First-principles data

Calculations on the reaction Sc(N(CH3)2)3* → Sc(N(CH3)2)2* + N(CH3)2* on Al/Sc-terminated Al3Sc(111) precovered with 3.4 N(CH3)2 per nm² (2.03 nm² cell) with rev-vdW-DF2 (remark: the layer rearranges into a higher form than its reference, and a lower one may exist) yield a Sc-N distance in the transition state (breaking bond) of 3.43 Å, a magnitude of the transition state's imaginary frequency (rigid slab) of 109 cm-1, a net Bader charge on the adsorbate in the transition state of -0.52 e and a zero-point correction to the forward barrier of 0.01 eV.